We ran DFT-r2SCAN on a B(Ge) center (site 5 of 5) in GeC (germanium carbide) [P3m1] (1 in 15) and found that its calculated largest eigenvalue gap in the neighborhood of the Fermi level is 2.052 eV and its calculated gap between the highest occupied and lowest unoccupied levels is 0.000 eV. We ran DFT-HSE06 on Ga substituting for Si (site 2 of 2) in GeSi2N4 [P21/m] (12.5% Ga) and found that its calculated largest eigenvalue gap in the neighborhood of the Fermi level is 3.864 eV, its calculated gap between the highest occupied and lowest unoccupied levels is 0.380 eV, its net μ_spin per cell is 1 μ_B and its highest spin moment of any atom is 0.461 μ_B. When a neutral Al vacancy (site 1 of 2) in Ga3AlAs4 [R3m] (48-atom cell) is calculated with DFT-HSE06, the calculated largest eigenvalue gap in the neighborhood of the Fermi level is 0.697 eV and the calculated gap between the highest occupied and lowest unoccupied levels is 0.000 eV. As measured, Ga0.75Al0.25As (alloy, F-43m) has a band gap of 1.81 eV (film, 300 K, direct, reflectivity). When Ti2Pt2GeSi [R3m] is calculated with HISS, the calculated largest eigenvalue gap in the neighborhood of the Fermi level is 1.825 eV, the calculated gap between the highest occupied and lowest unoccupied levels is 1.825 eV, the shear modulus (VRH average) is 82.34 GPa, the Hill Young's modulus EH is 215.8 GPa, the stiffness matrix element C11 is 315.0 GPa and the stiffness matrix element C12 is 136.2 GPa.